amorphous form of InGaZnO4, In atom (bonded to 6 O at 2.07 to 2.38 Å), undefected host, quenched structure no. 8 by DFT (r2SCAN) (remark: such values missed their lab check, which had only other elements; a learned potential made the glass) -> C_Q(¹¹⁵In) -248 MHz, η (EFG) 0.59
amorphous In-Zn oxide (In:Zn = 1:1), In atom (bonded to 5 O; 3.66 Å from the defect) at an O vacancy holding one H (charge +1; as H on metal; the missing O was bonded to 1 In and 3 Zn; nearest metals Zn at 1.7 Å, In at 2.2 Å, Zn at 2.4 Å, Zn at 2.5 Å and In at 3.3 Å) by DFT (r2SCAN) (remark: such values missed their lab check, which had only other elements; a learned potential made the glass) -> C_Q(¹¹⁵In) -112 MHz, η (EFG) 0.22
amorphous indium zinc oxide with an atomic In:Zn ratio of 1:3, In atom (bonded to 6 O at 2.11 to 2.29 Å), undefected host, quenched structure no. 4 by DFT (r2SCAN) (remark: such values missed their lab check, which had only other elements; a learned potential made the glass) -> C_Q(¹¹⁵In) 141 MHz, η (EFG) 0.72
amorphous InGaZnO_x (In/Ga/Zn molar ratio 5/1/6), In atom (with a share of the trapped electrons; neighbours O at 2.08, 2.24 and 2.26 Å; nearest metal In at 2.93 Å; 1.35 Å from the defect) at an O vacancy (charge 0; the missing O was bonded to 3 In; nearest metals In at 1.3 Å, In at 2.2 Å, In at 3.0 Å, Zn at 3.3 Å and In at 3.3 Å) by HSE06 on r2SCAN geometries (remark: such values missed their lab check, which had only other elements; a learned potential made the glass; includes a lasting rearrangement of the glass; the sign means little, as η is near 1) -> C_Q(¹¹⁵In) 333 MHz, η (EFG) 0.97
amorphous InGaZnO_x (In/Ga/Zn molar ratio 2/1/1), In atom (bonded to 6 O; 3.02 Å from the defect) at interstitial H (charge -1; as H on metal; nearest metals Ga at 1.9 Å, In at 2.0 Å, Zn at 2.5 Å, In at 3.0 Å and In at 3.1 Å) by HSE06 on r2SCAN geometries (remark: such values missed their lab check, which had only other elements; a learned potential made the glass; usually not the lowest form at this charge) -> C_Q(¹¹⁵In) -248 MHz
amorphous InGaZnO_x (In/Ga/Zn molar ratio 2/3/1), In atom (bonded to 5 O; 3.03 Å from the defect) at interstitial H (charge -1; as a hydroxyl; nearest metals Ga at 2.4 Å, In at 2.6 Å, Ga at 2.6 Å, In at 3.0 Å and Zn at 3.1 Å) by HSE06 on r2SCAN geometries (remark: such values missed their lab check, which had only other elements; a learned potential made the glass; metals trap two of the electrons, and in HSE06 such forms are almost never as stable as charge +1) -> C_Q(¹¹⁵In) 201 MHz
amorphous InGaZnO_x (In/Ga/Zn molar ratio 3/1/2), In atom (bonded to 5 O; to 6 O without the defect; 2.45 Å from the defect) at an O vacancy (charge +2; the missing O was bonded to 4 In; nearest metals In at 2.0 Å, In at 2.3 Å, In at 2.4 Å, In at 2.4 Å and Ga at 3.3 Å) by HSE06 on r2SCAN geometries (remark: such values missed their lab check, which had only other elements; a learned potential made the glass; includes a lasting rearrangement of the glass) -> C_Q(¹¹⁵In) 187 MHz
amorphous InGaZnO_x (In/Ga/Zn molar ratio 5/1/3), In atom (bonded to 5 O and 1 H; to 5 O without the defect; 2.29 Å from the defect) at interstitial H (charge -1; as H on metal; nearest metals In at 1.8 Å, In at 2.3 Å, In at 2.4 Å, Zn at 2.7 Å and In at 3.4 Å) by HSE06 on r2SCAN geometries (remark: such values missed their lab check, which had only other elements; a learned potential made the glass; usually not the lowest form at this charge; includes a lasting rearrangement of the glass) -> C_Q(¹¹⁵In) 229 MHz